* methylated a-SiO2 (SiOCH model) with 2.8 Si-CH3 and 1.4 OH per nm², reaction C4H10O3P* + H2O → BuPO3H2 + OH* at a full inhibitor layer of butylphosphonic acid (bound by BuPO3H2 + OH* → PC4H10O3* + H2O; 0.7 per nm²), 1.45 nm² cell: r2SCAN+rVV10 (remark: one patch of a glass that a learned potential made; the saddle covers only an earlier part of the step; the slab may have a lower form) atoms-in-molecules (AIM) charge of the reacting Si atom at the transition state 3.36 e, atoms-in-molecules (AIM) charge of the reacting H atom at the transition state 0.66 e